Simulation summary

crystal & case & functional & remark & minimum energy thermochemically required for the reaction at 0 K [eV] \\
\hline
gas-phase dissociative electron attachment e⁻ + AlCl(NHtBu) → Al(NHtBu) + Cl⁻ & - & ωB97M-V//ωB97X-D3(BJ) & not checked against measurements & -0.38 \\
the gas-phase dissociative ionization e⁻ + CHClBr2 → CHBr2⁺ + Cl + 2 e⁻ & - & CCSD(T)//ωB97X-D3(BJ) & - & 11.23 \\
the gas-phase dissociative ionization e⁻ + LaH2(NH2) → LaH(NH2) + H⁺ + 2 e⁻ & - & CCSD(T)//ωB97X-D3(BJ) & not checked against measurements & 16.53 \\
gas-phase dissociative electron attachment e⁻ + ZnMe2(thf) → ZnMe(thf) + CH3⁻ & thf: tetrahydrofuran & PBE0-D3(BJ)//ωB97X-D3(BJ) & not checked against measurements & 3.16 \\
gas-phase ion-pair dissociation e⁻ + SbF$_{4}$ → SbF$_{3}$⁺ + F⁻ + e⁻ & - & CCSD(T)//ωB97X-D3(BJ) & not checked against measurements & 10.29 \\
gas-phase dissociative ionization e⁻ + HfCp2(OMe)2 → HfCp2(OMe)⁺ + OCH3 + 2 e⁻ & - & r2SCAN-D4//ωB97X-D3(BJ) & not checked against measurements & 9.63 \\
reaction CFI(g) + e⁻ → CI⁺(g) + F(g) + 2e⁻ & - & PBE0-D3(BJ)//ωB97X-D3(BJ) & - & 13.62 \\
gas-phase ion-pair formation e⁻ + Pd(allyl)(OH) → Pd(allyl)⁺ + OH⁻ + e⁻ & - & B2GP-PLYP-D3(BJ)//ωB97X-D3(BJ) & not checked against measurements & 8.00 \\